Calculated properties

[rev-vdW-DF2] CH3O adsorbed on Mo(110) precovered with 2.3 (Cp) per nm², 1.75 nm² cell (remark: this method missed its lab check on clean surfaces; the clean surface's cell may differ in width): change in adsorption energy from the clean surface (positive if weaker) = 0.14 eV
[RPBE//rev-vdW-DF2] PF3 on Ru(0001) with 5.7 preadsorbed CO per nm², 1.59 nm² cell (remark: the same calculation in rev-vdW-DF2 missed its lab check on clean surfaces; the clean surface's cell may differ in width): change in adsorption energy from the clean surface (positive if weaker) = 0.53 eV
[optB88-vdW//rev-vdW-DF2] atomic O adsorbed on Rh(111) precovered with 1.9 (EtCp) per nm², 1.57 nm² cell (remark: the same calculation in rev-vdW-DF2 missed its lab check on clean surfaces; the clean surface's cell may differ in width): change in adsorption energy from the clean surface (positive if weaker) = 0.04 eV